First-principles data

We ran HISS on tetragonal Ti2Co (space group I4/mmm) and found that its lowest optical phonon at the zone centre (negative if imaginary) is 238.1 cm⁻¹.

When tetragonal Sc4Au6CuPd (space group I4mm) is calculated with SevenNet-0 (machine-learned potential), the lowest optical phonon at the zone centre (negative if imaginary) is 22.70 cm⁻¹.

We ran rVV10 on 3R-molybdenum diselenide (+0.5% [1-100] uniaxial strain) and found that its lowest optical phonon at the zone centre (negative if imaginary) is 157.4 cm⁻¹.

We ran SevenNet-0+D3(BJ) (machine-learned potential) on Ag4Au2TaNbS8 (space group P-4m2) (-1% biaxial strain in the (001) plane) and found that its lowest optical phonon at the zone centre (negative if imaginary) is -34.39 cm⁻¹.

We ran BEEF-vdW on orthorhombic LiH2I (space group Pmmn) and found that its lowest optical phonon at the zone centre (negative if imaginary) is -178.3 cm⁻¹.

When tetragonal NaGaSe2 (space group I-42d) is calculated with r2SCAN, the lowest optical phonon at the zone centre (negative if imaginary) is 57.69 cm⁻¹.

When tetragonal Ti2MoNi (space group P4/mmm) is calculated with PBEsol, the lowest optical phonon at the zone centre (negative if imaginary) is 113.9 cm⁻¹, the resistivity from phonons at 300 K (in the basal plane) is 26.88 μΩ cm, the resistivity from phonons at 300 K (along c) is 36.11 μΩ cm, the electron-phonon coupling constant λ is 0.562 and the electrons' mean free path at 300 K is 3.668 nm.

When Mo4S7Te (space group R3m) is calculated with r2SCAN, the lowest optical phonon at the zone centre (negative if imaginary) is 45.07 cm⁻¹.

When trigonal Pb2CdI6 (space group P-31m) ((0001) in-plane biaxial strain of -2.25%) is calculated with HSE06+D3, the lowest optical phonon at the zone centre (negative if imaginary) is 18.41 cm⁻¹.

When rhombohedral Cs2MgC2O6 (space group R-3m) is calculated with PET-OMAD-S+D3(BJ) (machine-learned potential) (remark: doubtful: it relaxed to a cell whose proportions differ from the given one's by over 8%), the lowest optical phonon at the zone centre (negative if imaginary) is 67.72 cm⁻¹.

We ran PBEsol on Ba2ScO3F (space group P4/nmm) (-1.6% uniaxial strain along [001]) and found that its lowest optical phonon at the zone centre (negative if imaginary) is 44.48 cm⁻¹.

We ran HSEsol on cubic PtRhSi (space group F-43m) and found that its lowest optical phonon at the zone centre (negative if imaginary) is 228.0 cm⁻¹.

We ran r2SCAN on tetragonal LaPdZnGe2 (space group I-4m2) ((110) in-plane biaxial strain of +2%) and found that its lowest optical phonon at the zone centre (negative if imaginary) is 29.56 cm⁻¹.

When orthorhombic B4P2AsSb (space group Amm2) (at 5 GPa) is calculated with r2SCAN, the lowest optical phonon at the zone centre (negative if imaginary) is 118.9 cm⁻¹, the mean lattice thermal conductivity at 300 K is 225.4 W/(m K) and the mean lattice thermal conductivity at 300 K with a single isotope of each element is 268.4 W/(m K).

When monoclinic BaAs2Bi (space group C2/m) is calculated with r2SCAN, the lowest optical phonon at the zone centre (negative if imaginary) is 16.16 cm⁻¹.

When tetragonal LuAg2 (space group I4/mmm) is calculated with HSE06, the lowest optical phonon at the zone centre (negative if imaginary) is 110.8 cm⁻¹.

We ran PBEsol on tetragonal GeS2 (germanium(IV) sulfide) (space group I-42d) ((110)-plane biaxial strain: +2.4%, cell clamped out of plane) and found that its lowest optical phonon at the zone centre (negative if imaginary) is 82.51 cm⁻¹.

We ran PBEsol on Ti2TaMoC4 (space group P2/m) and found that its lowest optical phonon at the zone centre (negative if imaginary) is 141.5 cm⁻¹, its electron-phonon coupling constant λ is 0.682 and its electrons' mean free path at 300 K is 4.090 nm.

When rhombohedral CaCd2ZnS4 (space group R3m) (cell parameters taken from CaCd2ZnSe4) is calculated with HISS, the lowest optical phonon at the zone centre (negative if imaginary) is 37.50 cm⁻¹.

We ran r2SCAN on cubic LaPtSb (space group F-43m) and found that its lowest optical phonon at the zone centre (negative if imaginary) is 79.42 cm⁻¹.

We ran HSE06 on rhombohedral CsK2BiF6 (space group R3) (cell parameters taken from CsRb2BiF6) and found that its lowest optical phonon at the zone centre (negative if imaginary) is 44.05 cm⁻¹.

When MgLaNi2P2 (space group P-3m1) (-0.5% biaxial strain in the (11-20) plane) is calculated with PBEsol, the lowest optical phonon at the zone centre (negative if imaginary) is 120.5 cm⁻¹.

When tetragonal BaCa2MgO (space group P4/mmm) is calculated with PBEsol, the lowest optical phonon at the zone centre (negative if imaginary) is 85.74 cm⁻¹.

When orthorhombic In5GaP6 (space group C222) is calculated with r2SCAN, the lowest optical phonon at the zone centre (negative if imaginary) is 66.97 cm⁻¹, the mean lattice thermal conductivity at 300 K is 40.21 W/(m K) and the mean lattice thermal conductivity at 300 K with a single isotope of each element is 40.74 W/(m K).